## Ti8Co7Ir (space group I4/mmm), at 8 GPa
HSE results
computed bandgap energy: 0.00 eV

## orthorhombic PdSe2 (palladium diselenide) (space group Pnnm)
LDA results
computed bandgap energy: 0.00 eV
lab value: PdSe2 (orthorhombic, Pbca): band gap = 0.4 eV (polycrystal, thermal gap, p-type)

## MgCdHg2Se4 (space group P3m1), -2% biaxial strain in the (0001) plane
r2SCANh results
computed bandgap energy: 0.57 eV

## trigonal Sn4SSe6Te (space group P3m1)
r2SCAN+SOC results
computed bandgap energy: 0.00 eV

## monoclinic C3H6MoN2O6 (space group P21/m), at a pressure of 1.5 GPa
DD-RSH-CAM results
computed bandgap energy: 5.72 eV

## monoclinic SbAs3Se6 (space group P21/m)
MN15 results
computed bandgap energy: 2.32 eV

## rhombohedral Rh2CoRuAl4 (space group R-3m)
GGA-PBEsol results
computed bandgap energy: 0.00 eV

## Mg2Hg2SSe3 (space group R3m), +1.5% uniaxial strain along [1-100]
TASK results
computed bandgap energy: 0.93 eV

## tetragonal PaAsTe (space group P4/nmm)
r2SCAN-L results
computed bandgap energy: 0.00 eV

## monoclinic TiMo2S6 (space group Cm), biaxially strained by -2% in the (100) plane
GFN1-xTB (tight binding) results
remark: doubtful: the gap is so narrow that the bands may be crossed or inverted
computed bandgap energy: 0.14 eV

## monoclinic Ni4AgPdSn8 (space group C2/m), biaxially strained by -3% in the (001) plane
HSE results
computed bandgap energy: 0.00 eV

## monoclinic PbGe3Te4 (space group Pm)
GGA-PBEsol results
remark: doubtful: the cells may differ in a second way, such as a distortion that only some of them made, so their differences needn't come from the stated change
computed bandgap energy: 0.41 eV